Pt$_{14}$AlGe(201) (P4/mmm, no. 123)
functional: DFT-r2SCAN
surface energy: 1.64 J/m2

AgInTe2 (I-42d), (101) surface
functional: DFT-r2SCAN
surface energy: 0.30 J/m2

LiMg$_2$AlO$_4$(010) (Pmc2$_1$, no. 26)
functional: DFT-r2SCAN
surface energy: 1.50 J/m2

HoCoSn(201) (Pnma, no. 62)
functional: DFT-r2SCAN
surface energy: 1.36 J/m2

Pd$_5$Pb$_3$(010) (Pmma, no. 51)
functional: DFT-r2SCAN
surface energy: 0.82 J/m2

Tl$_2$Hf$_5$TaSb$_3$S$_{18}$(0001) (P321, no. 150)
functional: DFT-r2SCAN
remark: may be polar
surface energy: 0.14 J/m2

CaNdSc4O8 (P21/c), (011) surface
functional: DFT-r2SCAN
surface energy: 1.36 J/m2

ScZrFe4 (F-43m), (210) surface
functional: DFT-r2SCAN
surface energy: 2.40 J/m2

MnFe3Si4 (R3), (11-20) surface
functional: DFT-r2SCAN
surface energy: 1.98 J/m2

LaYRh2 (Amm2), (111) surface
functional: DFT-r2SCAN
surface energy: 1.06 J/m2

CaY$_6$TcSi$_8$O$_{28}$(101) (P1, no. 1)
functional: DFT-r2SCAN
surface energy: 1.17 J/m2

La$_4$ZnO$_4$TeSe$_2$(107) (I$\bar{4}$m2, no. 119)
functional: DFT-r2SCAN
remark: may be polar
surface energy: 0.69 J/m2

Ba$_3$MgSi$_2$O$_8$(0001) (P$\bar{3}$m1, no. 164)
functional: DFT-r2SCAN
surface energy: 0.90 J/m2

CaLa4O6 (C2/m), (131) surface
functional: DFT-r2SCAN
surface energy: 0.55 J/m2

ZrOsIrAl(100) (F$\bar{4}$3m, no. 216)
functional: DFT-r2SCAN
surface energy: 2.74 J/m2

As15Te2S16Br15 (P1), (102) surface
functional: r²SCAN+rVV10
remark: may be polar
surface energy: 0.21 J/m2

Sr$_6$Bi$_3$O(131) (Cmc2$_1$, no. 36)
functional: r²SCAN+rVV10
surface energy: 0.51 J/m2

Al$_5$Si$_{18}$C$_{20}$PN$_4$(100) (Pm, no. 6)
functional: DFT-r2SCAN
remark: may be polar
surface energy: 3.35 J/m2

Bi$_{12}$RhTa$_2$ReO$_{28}$(011) (P1, no. 1)
functional: DFT-r2SCAN
remark: may be polar
surface energy: 0.66 J/m2

BaSn2TeSe2 (P-3m1), (01-12) surface
functional: r²SCAN+rVV10
surface energy: 0.32 J/m2

Na3In2(PO4)3 (C2/c), (310) surface
functional: DFT-r2SCAN
surface energy: 0.76 J/m2

β-tantalum(110) (P4$_2$/mnm, no. 136)
functional: DFT-r2SCAN
surface energy: 2.77 J/m2
lab value: Ta (Im-3m): mean surface energy 2.5 J/m² (solid-vapor, at the melting point)

Y$_5$Rh$_4$(100) (Pnma, no. 62)
functional: DFT-r2SCAN
remark: perhaps lowered by a distortion
surface energy: 1.21 J/m2

Tl3Sc5O12 (Pm), (001) surface
functional: DFT-r2SCAN
surface energy: 1.29 J/m2

TiWC2 (P63/mmc), (10-11) surface
functional: DFT-r2SCAN
surface energy: 2.98 J/m2

orthorhombic ErRh₃Ge₂ (#74), (121) facet
functional: DFT-r2SCAN
surface energy: 1.55 J/m2

Hf$_3$GeO$_8$(112) (I$\bar{4}$2m, no. 121)
functional: DFT-r2SCAN
surface energy: 1.55 J/m2

CaCu2O4 (I41/a), (101) surface
functional: DFT-r2SCAN
remark: may be polar
surface energy: 1.60 J/m2

SnNbO$_4$(201) (Cmmm, no. 65)
functional: r²SCAN+rVV10
remark: perhaps lowered by a distortion
surface energy: 0.51 J/m2

Ca$_3$Ga$_2$Te$_2$O$_{12}$(110) (I4$_1$/acd, no. 142)
functional: DFT-r2SCAN
remark: perhaps lowered by a distortion
surface energy: 1.04 J/m2

Mo$_4$SiSe$_8$(111) (F$\bar{4}$3m, no. 216)
functional: r²SCAN+rVV10
surface energy: 0.81 J/m2

MoBe12 (I4/mmm), (210) surface
functional: DFT-r2SCAN
surface energy: 2.59 J/m2